Simulation summary

At the r²SCAN+U level, Ni15Ge2O19 (P-31m, trigonal) shows a ΔEf of -1.27 eV per atom.
According to r²SCAN+rVV10, Rh3AgIn4 (Im-3m, cubic) has a ΔEf of -0.36 eV per atom.
At the r2SCAN level, Pb4Hf3TiO12 (Cm) shows a ΔEf of -2.70 eV per atom.
At the r2SCAN level, W4Re2CN (P-6m2, hexagonal) shows a ΔEf of -0.06 eV per atom.
According to r2SCAN, TcO3 (Pm-3m, cubic) has a ΔEf of -1.45 eV per atom.
At the PBEsol level, W2Tc5Ge2 (I4/mmm) shows a ΔEf of -0.09 eV per atom.
According to r2SCAN, Fe2CoNi (Pmmm, orthorhombic) has a ΔEf of -0.09 eV per atom.
At the HSE06+D3 level, ZnAl2Se3 (P3m1) shows a ΔEf of -0.75 eV per atom.
According to HSE06, AlN (Fm-3m, cubic) has a ΔEf of -1.37 eV per atom. Experiment gives AlN (P63mc) a formation enthalpy of -76.47 kcal/mol (single crystal, 298.15 K, direct nitridation calorimetry).
According to r²SCAN+rVV10, LiIn3GaP3TeS (Imm2, orthorhombic) has a ΔEf of -0.58 eV per atom.
At the r2SCAN level, RbFe3Te3 (P2_1/m, monoclinic) shows a ΔEf of -0.32 eV per atom.
At the r2SCAN level, BaSn2 (P-3m1, trigonal) shows a ΔEf of -0.70 eV per atom.
At the HSE06+D3 level, Zn4AlSbTe4 (R3m, rhombohedral) shows a ΔEf of -0.45 eV per atom.
According to r2SCAN, BaCa8Pd (P-31m, trigonal) has a ΔEf of -0.15 eV per atom.
At the r2SCAN level, AgGaSnSiP4 (P-42c, tetragonal) shows a ΔEf of -0.21 eV per atom.
According to r²SCAN+rVV10, CdGe6Te7 (R3m, rhombohedral) has a ΔEf of -0.08 eV per atom.
At the r²SCAN+rVV10 level, Al3Ge10P3 (Pmm2, orthorhombic) shows a ΔEf of -0.22 eV per atom.
According to r2SCAN, HfTa4MoAs6 (P-6m2) has a ΔEf of -0.62 eV per atom.
According to revTPSS, TaZn3 (Pm-3m, cubic) has a ΔEf of -0.09 eV per atom.
At the r²SCAN+U level, CdNiPd2O6 (Cmmm, orthorhombic) shows a ΔEf of -0.86 eV per atom.
At the HSE06 level, YB3O6 (Pbcn) shows a ΔEf of -2.87 eV per atom.
At the optB86b-vdW level, Ba4InO (Cmcm, orthorhombic) shows a ΔEf of -1.07 eV per atom.
At the r2SCAN level, Ta3Tc (P4/nmm, tetragonal) shows a ΔEf of -0.33 eV per atom.
According to r2SCAN, LiMgV4N6 (P6_322, hexagonal) has a ΔEf of -1.18 eV per atom.